compound & symmetry & theory & result & lab value \\
\hline
monoclinic Ba2ScCl7 & P21, No. 4 & HSE06 & theoretical minimum direct band gap 5.06 eV & - \\
K2BaTa2O7 & I4/mmm & HSE06 & theoretical minimum direct band gap 3.93 eV & - \\
tetragonal Ca3SnSe4 & P4/mmm, No. 123 & r²SCAN+rVV10 & theoretical minimum direct band gap 0.50 eV & - \\
BeSiAsP & Cc & HSE06 & theoretical minimum direct band gap 1.71 eV; theoretical band gap in the presence of spin-orbit coupling 1.66 eV & - \\
double perovskite LiLa2RuO6 & - & HSE06 & theoretical minimum direct band gap 2.64 eV & - \\
trigonal ZrGe2O6 & P-31m, No. 162 & r2SCAN & theoretical minimum direct band gap 4.31 eV & - \\
cubic CePtSb & F-43m, No. 216 & HSE06 & theoretical minimum direct band gap 1.00 eV & - \\
orthorhombic Ga2SnGeS6 & Fdd2, No. 43 & r²SCAN+rVV10 & theoretical minimum direct band gap 1.51 eV & - \\
orthorhombic K3OCl & Pnma, No. 62 & HSE06 & theoretical minimum direct band gap 2.37 eV & - \\
Li6FeH8 & Fm-3m & HSE06 & theoretical minimum direct band gap 3.11 eV & - \\
P4O7Se & P-1 & HSE06 & theoretical minimum direct band gap 4.69 eV & - \\
cubic Ba2InNbO6 & Fm-3m, No. 225 & HSE06 & theoretical minimum direct band gap 5.17 eV & - \\
cubic ZnS & - & HSE06 & theoretical minimum direct band gap 3.43 eV & band gap 3.6 eV (β, 0 K) \\
zinc-blende AlAs & F-43m & HSE06 & theoretical minimum direct band gap 2.85 eV; crystallographic density Dx 3.69 g cm⁻³; energy above the lowest-energy combination of other phases -615 meV atom⁻¹ & smallest direct gap 3.14 eV (zincblende, 300 K, transmission), density 3.76 g/cm³ (zincblende, calculated from lattice parameter) \\
triclinic Cs2Bi2O5 & P1, No. 1 & HSE06 & theoretical minimum direct band gap 3.44 eV & - \\
sanmartinite (ZnWO4) & - & HSE06 & theoretical minimum direct band gap 4.44 eV; theoretical band gap in the presence of spin-orbit coupling 4.41 eV & - \\
monoclinic ordered Sr1.25Ca0.75Si & Pm, No. 6 & HSE06 & theoretical minimum direct band gap 0.82 eV & - \\
In5As3S3 & Pmm2 & HSE06 & theoretical minimum direct band gap 1.00 eV & - \\
rhombohedral BaZn(CO3)2 & R-3, No. 148 & HSE06 & theoretical minimum direct band gap 5.81 eV & - \\
orthorhombic MgGaF5 & C2221, No. 20 & HSE06 & theoretical minimum direct band gap 8.51 eV; theoretical band gap in the presence of spin-orbit coupling 8.40 eV & - \\
orthorhombic Cs2Pt3S4 & Fmmm, No. 69 & HSE06 & theoretical minimum direct band gap 2.80 eV & - \\
CdZnTe2 & I-42d & r²SCANh & theoretical minimum direct band gap 1.94 eV; crystallographic density Dx 5.68 g cm⁻³; energy above the lowest-energy combination of other phases 5 meV atom⁻¹ & - \\
tetragonal Zn2SnS4 & I-4, No. 82 & HSE06 & theoretical minimum direct band gap 2.58 eV & - \\
tetragonal Rb2Na4Co2O5 & P42/mnm, No. 136 & HSE06 & theoretical minimum direct band gap 3.34 eV & - \\